DFT results

1. H in a subsurface interstitial site of stepped Ir(211), H coverage 15.1 atoms/nm² (11 per cell), most weakly bound atom at its most stable site 2.15–4.3 Å below the surface, the rest staying adsorbed: rev-vdW-DF2 vibrational frequency of H in the fixed host (lowest of three modes) 477 cm⁻¹, vibrational frequency of H in the fixed host (middle of three modes) 527 cm⁻¹, vibrational frequency of H in the fixed host (highest of three modes) 605 cm⁻¹